Task: estimate the r²SCAN+rVV10 result for MgAl2Te4 (space group I-4).
Answer: formation enthalpy -0.69 eV atom⁻¹

Q: What does r2SCAN meta-GGA give for MgZn3 (space group Pm-3m)?
A: The formation enthalpy is -0.04 eV atom⁻¹.